{"formula": "nickel platinum boride (Ni3Pt4B2)", "sg": "C2/m", "xc": "r2SCAN", "electron occupation of the 3d subshell per nickel atom": 8.8, "DOS-weighted average of E − EF over occupied Ni 3d states [eV]": -2.03, "electron occupation of the 5d subshell per platinum atom": 8.9, "DOS-weighted average of E − EF over occupied Pt 5d states [eV]": -3.53, "electron occupation of the 2p subshell per boron atom": 2.6, "DOS-weighted average of E − EF over occupied B 2p states [eV]": -5.39}
{"formula": "Sn3Se2S2", "sg": "C2/m", "xc": "r2SCAN+rVV10", "electron occupation of the 5s subshell per tin atom": 1.6, "occupied Sn 5s band center relative to the valence band maximum [eV]": -5.97, "electron occupation of the 5p subshell per tin atom": 1.8, "electron occupation of the 4p subshell per selenium atom": 4.5, "occupied Se 4p band center relative to the valence band maximum [eV]": -2.51, "electron occupation of the 3p subshell per sulfur atom": 4.6}
{"formula": "ThSiH", "sg": "Cmcm", "xc": "r2SCAN", "electron occupation of the 6d subshell per thorium atom": 2.7, "DOS-weighted average of E − EF over occupied Th 6d states [eV]": -3.51, "electron occupation of the 5f subshell per thorium atom": 0.6, "DOS-weighted average of E − EF over occupied Th 5f states [eV]": -2.06, "electron occupation of the 3p subshell per silicon atom": 2.7, "DOS-weighted average of E − EF over occupied Si 3p states [eV]": -3.36}
{"formula": "Hg4CdTeSe4", "sg": "I-4m2", "xc": "r2SCAN+rVV10", "electron occupation of the 5d subshell per mercury atom": 10, "DOS-weighted average of E − EF over occupied Hg 5d states [eV]": -6.78, "electron occupation of the 4d subshell per cadmium atom": 10, "DOS-weighted average of E − EF over occupied Cd 4d states [eV]": -8.41, "electron occupation of the 5s subshell per tellurium atom": 1.9, "DOS-weighted average of E − EF over occupied Te 5s states [eV]": -11.17}
{"formula": "AsSBr", "sg": "P21/c", "xc": "r2SCAN+rVV10", "electron occupation of the 4s subshell per arsenic atom": 1.8, "occupied As 4s band center relative to the valence band maximum [eV]": -9.85, "electron occupation of the 4p subshell per arsenic atom": 2.6, "electron occupation of the 3p subshell per sulfur atom": 4.3, "occupied S 3p band center relative to the valence band maximum [eV]": -2.48, "electron occupation of the 4p subshell per bromine atom": 5.3}
{"formula": "Sr5Bi2OS", "sg": "P4/mmm", "xc": "r2SCAN+rVV10", "electron occupation of the 3p subshell per sulfur atom": 5.4, "occupied S 3p band center relative to the valence band maximum [eV]": -2.65}
{"formula": "Hf6Fe5Ga intermetallic", "sg": "Immm", "xc": "r2SCAN", "electron occupation of the 4p subshell per gallium atom": 2.6, "DOS-weighted average of E − EF over occupied Ga 4p states [eV]": -2.92}
{"formula": "Sc10Sn3Te3", "sg": "P-62m", "xc": "r2SCAN", "electron occupation of the 5s subshell per tellurium atom": 1.7, "DOS-weighted average of E − EF over occupied Te 5s states [eV]": -13.05, "electron occupation of the 5p subshell per tellurium atom": 4.4, "DOS-weighted average of E − EF over occupied Te 5p states [eV]": -4.85}
{"formula": "La2Os2Ge2C", "sg": "C2/m", "xc": "r2SCAN", "electron occupation of the 5d subshell per lanthanum atom": 2.1, "DOS-weighted average of E − EF over occupied La 5d states [eV]": -2.68, "electron occupation of the 4f subshell per lanthanum atom": 0.2, "DOS-weighted average of E − EF over occupied La 4f states [eV]": -2.07, "electron occupation of the 5d subshell per osmium atom": 6.9, "DOS-weighted average of E − EF over occupied Os 5d states [eV]": -3.07}
{"formula": "zirconium niobium oxide (ZrNbO4)", "sg": "Cmmm", "xc": "r2SCAN", "electron occupation of the 4d subshell per zirconium atom": 1.7, "occupied Zr 4d band center relative to the valence band maximum [eV]": -6.72, "electron occupation of the 4d subshell per niobium atom": 2.7, "occupied Nb 4d band center relative to the valence band maximum [eV]": -5.36, "electron occupation of the 2p subshell per oxygen atom": 4.9, "occupied O 2p band center relative to the valence band maximum [eV]": -5.83}
{"formula": "EuPtIn4 intermetallic", "sg": "Cmcm", "xc": "r2SCAN", "electron occupation of the 5d subshell per europium atom": 1.8, "DOS-weighted average of E − EF over occupied Eu 5d states [eV]": -2.79, "electron occupation of the 4f subshell per europium atom": 6.8, "DOS-weighted average of E − EF over occupied Eu 4f states [eV]": -0.42, "electron occupation of the 5d subshell per platinum atom": 9.0, "DOS-weighted average of E − EF over occupied Pt 5d states [eV]": -3.54}
{"formula": "NbCuZnAl", "sg": "Pmmm", "xc": "r2SCAN", "electron occupation of the 4d subshell per niobium atom": 4.9, "DOS-weighted average of E − EF over occupied Nb 4d states [eV]": -1.96, "electron occupation of the 3d subshell per copper atom": 9.7, "DOS-weighted average of E − EF over occupied Cu 3d states [eV]": -2.98, "electron occupation of the 3d subshell per zinc atom": 9.9, "DOS-weighted average of E − EF over occupied Zn 3d states [eV]": -7.23}